Calculated properties

When a Sr-for-Al substitution in CuAu-ordered Ga0.5Al0.5As [P-4m2] (ordered alloy) is calculated with DD-RSH-CAM (remark: a lower state may be missing; a further charge may be stable; this method missed its lab check), the lower limit of the stable charge states is -1 e.
We ran DD-r2SCAN on Al on Sc's site next to F on O's site in cubic Sc2O3 [Ia-3] (in its lowest form at each charge) (remark: not checked against measurements) and found that its Ω_rel at q = 0 is -5.8 Å3.
We ran r2SCAN meta-GGA on an In atom (bonded to 6 O; 3.35 Å from the defect) at interstitial H (charge -1; as a hydroxyl; nearest metals Ga at 2.3 Å, Ga at 2.6 Å, In at 2.6 Å, Ga at 2.6 Å and In at 2.7 Å) in amorphous In-Ga mixed oxide with a molar In-to-Ga ratio of 1:1 (remark: not checked against measurements; a learned potential made the glass; metals trap two of the electrons, and in HSE06 such forms are almost never as stable as charge +1; includes a lasting rearrangement of the glass; without the cell's charged background, about 0.2 eV higher per unit of positive charge; with the core hole its sign may differ) and found that its initial-state In 1s core-level shift (CLS) from the mean In binding energy in the defect-free film is -0.28 eV and its defect-induced initial-state shift in the In 1s binding energy of the same atom is 0.14 eV.
When a single Mo adatom on monolayer 1T-HfSe2 is calculated with r2SCAN+rVV10, the d_TS(ad–Se), shortest, lowest-barrier hop is 2.43 Å, the z_TS − z_top(clean) for the lowest-barrier hop is 0.28 Å, the Bader charge at the transition state of the lowest-barrier hop is 0.45 e and the unsigned Hirshfeld spin moment of the adatom in the transition state for the easiest hop is 1.57 Bohr magnetons.
When an In atom (with a share of the trapped electrons; neighbours O at 2.18, 2.19, 2.24 and 2.33 Å; nearest metal In at 3.14 Å; 2.86 Å from the defect) at interstitial H (charge -1; as a hydroxyl; nearest metals Zn at 2.3 Å, In at 2.5 Å, In at 2.7 Å, In at 2.8 Å and In at 2.9 Å) in amorphous In-Zn mixed oxide with a molar In-to-Zn ratio of 2:1 is calculated with r2SCAN ΔSCF (remark: not checked against measurements; a learned potential made the glass; it may ionize in a larger cell; metals trap two of the electrons, and in HSE06 such forms are almost never as stable as charge +1; without the cell's charged background, about 0.2 eV higher per unit of positive charge), the ΔE_B(In 3d) with respect to the pristine-film In average is -0.13 eV.
We ran r2SCAN ΔSCF on HSE06 geometries on an O atom (bonded to 2 Si at 1.61 to 1.68 Å with an angle of 140°; 3.3 Å from the defect's centre; 0.8 Å into the amorphous SiO2 from the interface) at a Si dangling bond (backed by three Si, a centre of the Pb family) (charge -1; 0.5 Å into the Si0.75Ge0.25 from the interface) in a stack of SiO2 on strained Si0.75Ge0.25(110) lattice-matched in plane to Si (remark: atoms' shifts narrowly missed their lab check; one small model of the interface) and found that its O 1s binding energy shift relative to the average inside the defect-free amorphous SiO2 is -1.45 eV.
We ran HISS on one F atom replacing one O atom in amorphous In-Ga-Zn oxide (In:Ga:Zn atomic ratio 3:2:1) (threefold O site in the pristine host, with Ga at 1.82 Å, Zn at 1.88 Å and In at 2.14 Å) (remark: a learned potential made the glass; not checked against measurements; one site in one model) and found that its Fermi level, counted upwards from the conduction band minimum, at which the ion takes two electrons and parts into a neutral O vacancy and a distant ion (charge +1) is 0.29 eV.
We ran optB86b-vdW on r2SCAN geometries on vacancy-mediated In diffusion in tungsten carbide [P-6m2] (substituting for C, as a complex with a vacant C site) (remark: not checked against measurements) and found that its impurity–vacancy binding energy (positive if attractive) is 0.54 eV.
When a Ni-for-Y substitution in C-type yttrium oxide (Y site type: 6 × O at mean 2.28 Å, spin polarization 1 μB at q = +2 and 0 μB at q = +1, metastable minimum used for q = +2) is calculated with HSE06 hybrid DFT (remark: the same atoms are lower as another defect; the host itself traps this carrier about as well), the (2+/+) double donor level above the valence band is 0.26 eV and the (2+/+) double donor level below the conduction band is 5.40 eV.
We ran RPBE ΔSCF on r2SCAN+rVV10 geometries on a surface Mo atom (bonded to 10 Mo, and to 4 C of the adsorbate; 0.2 Å above the adsorbate-free surface's top heavy atom) beside intact adsorbed CpH on bare Mo(110) slab (adsorbate coverage of 0.89 per nm²) (remark: its lab check passed, but had no case like this) and found that its Mo 3d5/2 core-level binding energy (CLBE, Fermi-level reference, aligned to one measured peak) is 228.00 eV and its Mo 3d5/2 core-level shift with respect to the substrate line is 0.11 eV.
When a vacuum-separated Hf0.5Zr0.5O2 (101) slab containing 6 cation planes and constructed from the tetragonal structure (space group P42/nmc) (indexed on a 3.6 × 3.6 × 5.2 Å cell, Hf and Zr in alternate planes, with 2 H2O taken up on each face, doped with 2 Gd for Hf and 1 O vacancy per 45 Å² cell, dopants in the second cation layer at the face with the higher vacuum level before doping) is calculated with one-shot HSE06 on r2SCAN+rVV10 orbitals and geometries (remark: the same calculation in r2SCAN+rVV10 missed its lab check; includes a lasting rearrangement of the host; includes a move of the O vacancy to the surface), the seg. energy w.r.t. mid-slab (favorable if negative) is -0.083 eV per Gd.
We ran r2SCAN with semicore states on a Ga atom (bonded to 4 O at 1.84 to 1.90 Å) (the lower in coupling of 2 such) in amorphous Ga-Zn mixed oxide with a molar Ga-to-Zn ratio of 5:1 (undefected host, quenched structure no. 7) (remark: such values missed their lab check; a learned potential made the glass; the sign means little, as η is near 1) and found that its gallium-71 quadrupolar coupling C_Q is 15.9 MHz.
When a Co-for-O substitution in iridium oxide [P4_2/mnm] (chemical-potential range limited by precipitation of the pure elements or by vacancies forming spontaneously, without other compounds as competing phases) is calculated with PBEsol on r2SCAN geometries (remark: not checked against measurements), the defect formation energy of dissolved Co, Ir-rich chemical potentials, bulk Co reference is 3.83 eV and the defect formation energy of dissolved Co, O-rich chemical potentials, bulk Co reference is 5.16 eV.
We ran harmonic transition-state theory on optB88-vdW//rev-vdW-DF2 on the surface reaction MoOCl4* + SiCl3* → MoOCl3* + SiCl4* on the mixed Mo/Si-terminated (110) surface of tetragonal MoSi2 (remark: the same calculation in rev-vdW-DF2 missed its lab check on barriers) and found that its log10 of the forward rate constant in s⁻¹ at 200 °C, per site at unit coverages is 6.5, its log10 of the forward rate constant in s⁻¹ at 300 °C, per site at unit coverages is 7.6, its log10 of the forward rate constant in s⁻¹ at 400 °C, per site at unit coverages is 8.4 and its log10 of the reverse rate constant in s⁻¹ at 300 °C, per site at unit coverages is 4.8.
When Br trapped at a vacancy of Al in Al3Ru2 [I4/mmm] (symmetry-distinct Al site of lowest energy, 5 Br–Ru and 5 Br–Al contacts, vacancy creation included, Br2 gas and elemental Al as reservoirs) is calculated with PBEsol on rescaled r2SCAN geometries (remark: not checked against measurements), the solution energy E_sol excluding zero-point energy is 2.72 eV and the solution energy E_sol with r²SCAN ZPE is 2.75 eV.
When the recoil ejection of F from the surface of (100) surface of TiN, initially bare, where 1.4 N per nm² are each replaced by 3 F (9.946 eV F recoil perpendicular to and away from the surface, site 2.01 Å below the outermost atom, 5 F–Ti surface bonds, cell area 0.71 nm², 0 K, one run) is calculated with r2SCAN molecular dynamics, the normal component of the F kinetic energy after 50.36 fs is 2.26 eV, the normal component of the F kinetic energy after 60.09 fs is 1.93 eV and the normal component of the F kinetic energy after 72.62 fs is 1.72 eV.
When an H atom (neighbours Zn at 1.64 Å (which has 3 O), Zn at 1.72 Å (3 O); nearest O at 2.30 and 2.62 Å) at interstitial H (charge -1; as H on metal; nearest metals Zn at 1.6 Å, Zn at 1.7 Å, Zn at 3.1 Å, Zn at 3.5 Å and Ga at 3.5 Å) in amorphous Ga-Zn mixed oxide with a molar Ga-to-Zn ratio of 1:5 is calculated with LAK on r2SCAN geometries (remark: such values missed their lab check, which had only other elements; a learned potential made the glass; usually not the lowest form at this charge; includes a lasting rearrangement of the glass), the ²H quadrupole coupling C_Q (eQV_zz/h) is 0.045 MHz and the quadrupole asymmetry parameter η is 0.87.
We ran optB86b-vdW on 2L WSi2N4 (parallel, AbBcBbA BcCaCcB) (vertical pressure P_z = 1 GPa, site labels in bottom-up order, uppercase anions) (remark: not checked against measurements) and found that its interlayer spacing d (between the facing atomic planes) is 2.898 Å, its ΔV (top vacuum − bottom vacuum) is 174.8 mV, its rigid-layer shear mode frequency is 17.1 cm-1, its interlayer breathing mode of rigid layers is 32.1 cm-1 and its avg. ESP at upper-layer atoms minus avg. ESP at lower-layer atoms is 170.7 mV.
We ran harmonic transition-state theory on RPBE//rev-vdW-DF2 on the elementary step Al(N(CH3)2)Br* → AlBr* + N(CH3)2* on Al-terminated D0_23 ZrAl3(110) and found that its log10 k_f(200 °C) in s⁻¹ is 5.4, its log10 k_f(300 °C) in s⁻¹ is 6.8, its log10 k_f(400 °C) in s⁻¹ is 7.8 and its log10 of the reverse rate constant in s⁻¹ at 300 °C, per site at unit coverages is 7.0.
When the first intermediate in the aqueous cleavage of the Si-Si bond of SiH2-SiH2 in the ring SiH2(SiH2)5 (a cluster model of amorphous silicon) by OH⁻ (3 further explicit waters, etchant at 1 mol/L, associative path; at this point: adduct) is calculated with ωB97M-V/SMD//B3LYP-D4, the leaving Si atom charge (IAO) is 0.01 e.
When a wurtzite-structured ZnO(0001) thin film with hafnium (0001) top and bottom electrodes shorted together (8 cation planes thick, hcp Hf strained to fit the film, single domain, planes counted from the interface that the polarization points away from) is calculated with r2SCAN+rVV10 (remark: not checked against measurements; an interface reacted), the LDOS at E_F (cation plane 7) is 0.0082 per eV per cation and the LDOS at E_F (cation plane 8) is 0.027 per eV per cation.
When Al-for-Hf substitution at the (010)-plane 180° ferroelectric domain wall in o-phase (Pca2_1) HfO2 (tetragonal pattern conserved, polar layers in registry, ε_biax = +1% perpendicular to the polar axis, q = -1, defect at (0, 0, 0) in fractional coordinates of the non-polar parent cell, 53 Å² of wall per defect, O remains in its cation tetrahedron during motion) is calculated with LDA on r2SCAN+rVV10 geometries (remark: not checked against measurements; uncorrected for its images' field, which can attract the wall), the largest overall uphill energy for the domain wall to get past the defect, easier of the two directions is 0.700 eV and the E_a for domain-wall motion past the defect (overall, hard direction) is 0.700 eV.
When a S-for-O substitution in monoclinic zirconia (net charge -1, electron spin 1/2, host O site with 3 bonds to Zr averaging 2.09 Å, symmetry close to C1) is calculated with PBEsol on HSE06 geometries, the total spin-up minus spin-down population of the O atoms is 0.30 electrons, the total spin-up minus spin-down population of the S atoms is 0.01 electrons and the total spin-up minus spin-down population of the Zr atoms is 0.69 electrons.
When the aqueous cleavage of the Si-C bond of SiF3-CH=CH2 (a cluster model of a low-k film, as made or after a plasma) by F⁻ (3 additional explicit water molecules, 1 M etchant, associative mechanism) is calculated with LC-ωPBE-D3(BJ)/SMD//B3LYP-D4 (remark: this method missed its lab check; the change with temperature is unreliable), the log10 k (Eyring, per bond, k in s⁻¹, 80 °C, 1 M etchant) is -4.3.